Simulation summary

| crystal | space group | case | functional | DOS within ~0.2 eV of EF [states/eV per atom] |
|---|---|---|---|---|
| Ga2LaSi2(11-20) slab | P-3m1 | 12.8 Å thick film | DFT-r2SCAN | 0.470 |
| AlZrMg(10-10) slab | P-62m | 6.8 Å thick film | DFT-r2SCAN | 1.009 |